Computed values

Compound, Case, Theory, Remark, ²H quadrupolar coupling constant (C_Q) [MHz], Electric field gradient asymmetry parameter
low-density amorphous InGaZnO4 (4.75 g/cm³), "H atom (of a hydroxyl; nearest O at 0.977 and 1.93 Å; its O has Zn at 2.00 Å (which has 4 O), Ga at 2.17 Å (5 O), In at 2.17 Å (5 O)) at interstitial H (charge -1; as a hydroxyl; nearest metals Zn at 2.3 Å, In at 2.6 Å, In at 2.7 Å, In at 2.8 Å and Ga at 2.9 Å)", r2SCAN, "such values missed their lab check, which had only other elements; a learned potential made the glass; metals trap two of the electrons, and in HSE06 such forms are almost never as stable as charge +1; includes a lasting rearrangement of the glass", 0.254, 0.04